Simulation summary

With SevenNet-0 (machine-learned potential), we obtain for CdAl$_2$Se$_2$Te$_2$ (C2, #5) (biaxially strained by +1.5% in the (001) plane) a ΔE vs. the undeformed cell of 2.314 meV per atom and an average in-plane normal stress (+ tensile, − compressive) of 0.808 GPa. Calculations on Cs2LiIrC6N6 (Fm-3m) (+3.6% biaxial strain in the (001) plane) with MACE-MPA-0 (machine-learned potential) yield a ΔE vs. the undeformed cell of 8.271 meV per atom and an average in-plane normal stress (+ tensile, − compressive) of 1.489 GPa. With MACE-MPA-0 (machine-learned potential), we obtain for CuPt-ordered GaP$_{0.5}$As$_{0.5}$ (R3m, #160) (biaxially strained by -1% in the (0001) plane) a ΔE vs. the undeformed cell of 2.241 meV per atom and an average in-plane normal stress (+ tensile, − compressive) of -1.640 GPa. Calculations on CuInGeS$_4$ (I-4, #82) (biaxially strained by +1.2% in the (001) plane) with GGA-PBE yield a ΔE vs. the undeformed cell of 0.640 meV per atom and an average in-plane normal stress (+ tensile, − compressive) of 0.460 GPa. Calculations on Ta$_6$MnCoC$_8$ (C2/m, #12) (biaxially strained by -1% in the (100) plane) with MACE-MPA-0 (machine-learned potential) yield a ΔE vs. the undeformed cell of 2.948 meV per atom and an average in-plane normal stress (+ tensile, − compressive) of -4.651 GPa. With rigid-ion Morse (force field), we obtain for ordered Sn$_{0.25}$Si$_{0.75}$O$_2$ (Cmmm, #65) (-2.4% uniaxial deformation along [001], cell otherwise fixed) a ΔE vs. the undeformed cell of 9.496 meV per atom and an axial stress under uniaxial loading (tensile positive) of -14.29 GPa. With GFN1-xTB (tight binding), we obtain for α-titanium (biaxially strained by +1.6% in the (0001) plane) a ΔE vs. the undeformed cell of 8.710 meV per atom and an average in-plane normal stress (+ tensile, − compressive) of 3.901 GPa. With PET-OMat-S (machine-learned potential), we obtain for Pb$_2$HfZrO$_6$ (I4mm, #107) (biaxially strained by -1% in the (110) plane) a ΔE vs. the undeformed cell of 2.315 meV per atom and an average in-plane normal stress (+ tensile, − compressive) of -2.599 GPa. Calculations on HfZrVRe$_3$ (P6$_3$mc, #186) (biaxially strained by -1.5% in the (0001) plane) with PET-OMat-S (machine-learned potential) yield a ΔE vs. the undeformed cell of 10.48 meV per atom and an average in-plane normal stress (+ tensile, − compressive) of -6.718 GPa. Calculations on PdAu$_3$Sn$_2$ (C2/m, #12) ((001) in-plane biaxial strain of +1.5%, no out-of-plane cell relaxation) with PET-MAD-S 1.6 (machine-learned potential) yield a ΔE vs. the undeformed cell of 5.376 meV per atom and an average in-plane normal stress (+ tensile, − compressive) of 2.696 GPa. Calculations on a sheet of InSbTe3 (-2% biaxial strain in its plane) with GGA-PBEsol yield a ΔE vs. the undeformed cell of 6.401 meV per atom and an avg. in-plane σ$_{2D}$ (tension > 0) of -1.658 N/m. With r²SCAN+D3(BJ), we obtain for ordered Ga$_{0.5}$Al$_{0.5}$P (R3m, #160) (biaxially strained by -3% in the (0001) plane) a ΔE vs. the undeformed cell of 23.74 meV per atom and an average in-plane normal stress (+ tensile, − compressive) of -6.508 GPa.